We ran transition-state theory on r2SCAN+rVV10 on (cyclopentadienyl)tris(dimethylamido)hafnium adsorbed on a full inhibitor layer of ethanol (bound by EtOH → C2H5O* + ½ H2; 4.7 per nm²), less one molecule per cell, on clean Cu(111) surface (1.48 nm² supercell) (remark: not checked against measurements; the inhibitors move aside, over an unknown barrier; with estimated vibrations) and found that its E$_{a}$(molecular desorption, 250 °C) in the Arrhenius rate law is 0.77 eV, its log10 A (s⁻¹), molecular desorption, 250 °C is 19.1, its log10 of the molecular desorption rate constant in s⁻¹ at 150 °C is 9.9, its log10 of the molecular desorption rate constant in s⁻¹ at 250 °C is 11.7 and its log10 of the molecular desorption rate constant in s⁻¹ at 350 °C is 12.9.
When HfCl4 adsorbed on a full inhibitor layer of 1,3-dimethylimidazol-2-ylidene (bound by IMe → C5H7N2* + ½ H2; 3.8 per nm²), less one molecule per cell, on bare Ru(0001) (1.57 nm² cell) is calculated with transition-state theory on r2SCAN+rVV10 (remark: not checked against measurements; with estimated vibrations), the E$_{a}$(molecular desorption, 250 °C) in the Arrhenius rate law is 1.52 eV, the log10 A (s⁻¹), molecular desorption, 250 °C is 17.6, the log10 of the molecular desorption rate constant in s⁻¹ at 150 °C is -0.6, the log10 of the molecular desorption rate constant in s⁻¹ at 250 °C is 2.9 and the log10 of the molecular desorption rate constant in s⁻¹ at 350 °C is 5.3.